compound, space group, case, theory, remark, surface energy per unit area [J/m²]
RbKCaH4, I4mm, "(100) surface, 11.0 Å film", PET-OMAD-S (machine-learned potential), -, 0.28
SrCaInN(001) slab, "Cmcm, No. 63", 7.4 Å slab, DFT (PBEsol), -, 0.65
YScGe2(010) slab, "Pmc21, No. 26", 16.7 Å slab, r2SCAN+D3(BJ)-ATM, -, 1.72
Hf2Sb, I4/mmm, "(001) surface, 9.4 Å film", r2SCAN meta-GGA, -, 2.51
PtNi3Si4(010) slab, "P21/m, No. 11", 8.5 Å slab, PET-OMat-S (machine-learned potential), -, 1.55
osmium ditelluride(100) slab, "Pnnm, No. 58", 10.5 Å slab, PET-MAD-S 1.6 (machine-learned potential), -, 1.60
PtAu2, P-3m1, "(0001) surface, 14.1 Å film", PET-OMat-S (machine-learned potential), -, 0.84
FePt3(10-10) slab, "P63/mmc, No. 194", 9.5 Å slab, MEAM (force field), -, 1.99
ditungsten boride(101) slab, "I4/mcm, No. 140", 5.4 Å slab, r2SCAN meta-GGA, -, 3.50
titanium digermanide(11-20) slab, "P6222, No. 180", 10.6 Å slab, HSE06 hybrid DFT, doubtful: it includes the strain energy of another functional's geometry, 1.54
Ti3WAl2C2, P3m1, "(11-20) surface, 4.5 Å film", DFT (PBEsol), -, 2.79
Zr2Rh2Au(100) slab, "P4/mbm, No. 127", 3.7 Å slab, optB86b-vdW, doubtful: it includes the strain energy of another functional's geometry, 2.04
Au3Sn2(010) slab, "Fdd2, No. 43", 7.0 Å slab, DFT (PBEsol), -, 0.66
MgPt4Pd4(100) slab, "I4/mmm, No. 139", 8.3 Å slab, r2SCAN meta-GGA, -, 2.05
Zr4Sb2AsP(11-20) slab, "P-3m1, No. 164", 3.8 Å slab, SOGGA, doubtful: it includes the strain energy of another functional's geometry, 1.41
CrFe2Al(110) slab, "P4/mmm, No. 123", 5.9 Å slab, SevenNet-l3i5 (machine-learned potential), -, 2.05
CdHg4STe4, Imm2, "(100) surface, 4.5 Å film", GAM, doubtful: it includes the strain energy of another functional's geometry, 0.07
NbNi4P2(001) slab, "P42/mnm, No. 136", 5.3 Å slab, MACE-MPA-0 (machine-learned potential), -, 2.02
ScZrIrAg(110) slab, "F-43m, No. 216", 4.7 Å slab, HSE06 hybrid DFT, doubtful: it includes the strain energy of another functional's geometry, 1.29
Ta2NbP3(10-10) slab, "R32, No. 155", 9.9 Å slab, PET-OMAD-S (machine-learned potential), -, 2.55
half-Heusler MgCuSb, F-43m, "(110) surface, 10.9 Å film", DFT (PBEsol), -, 0.87
CoIn6Bi2(10-10) slab, "P-62m, No. 189", 20.7 Å slab, r2SCAN meta-GGA, "doubtful: the cells may differ in a second way, such as a distortion that only some of them made, so their differences needn't come from the stated change", 0.29
MoFe4(001) slab, "I4/mmm, No. 139", 14.5 Å slab, PBEsol+SOC, doubtful: it includes the strain energy of another functional's geometry, 3.07
SnPtO4(100) slab, "Cmmm, No. 65", 16.3 Å slab, DFT-LDA, doubtful: it includes the strain energy of another functional's geometry, 1.83
GaAlAsSb(11-20) slab, "R3m, No. 160", 6.3 Å slab, HSE06 hybrid DFT, doubtful: it includes the strain energy of another functional's geometry, 0.64
ZrV2Ga4(101) slab, "I4/mmm, No. 139", 8.0 Å slab, PET-OMat-S (machine-learned potential), -, 1.40
InGa2N2As(010) slab, "Imm2, No. 44", 7.3 Å slab, DFT (PBEsol), -, 0.80
AuCu2InSn4(11-20) slab, "P-3m1, No. 164", 10.8 Å slab, PET-OMAD-S (machine-learned potential), -, 0.68
LuCuAs2(100) slab, "P4/nmm, No. 129", 9.5 Å slab, rev-vdW-DF2, doubtful: it includes the strain energy of another functional's geometry, 1.35
Mo2C, Pbcn, "(110) surface, 11.1 Å film", HISS, doubtful: it includes the strain energy of another functional's geometry, 3.19
MgAgSn(110) slab, "F-43m, No. 216", 4.6 Å slab, DFT (PBEsol), -, 0.82
Zr2Ge(100) slab, "I4/mmm, No. 139", 5.8 Å slab, r2SCAN meta-GGA, -, 1.87